DFT results

At the r2SCAN level, CaMgAg(100) surface (Pnma) (outermost layer Ag, subsurface Mg) shows a work function of 3.61 eV.
At the r2SCAN level, La7Pd3(0001) surface (P63mc) (outermost layer La, subsurface 3 La) shows a work function of 2.75 eV.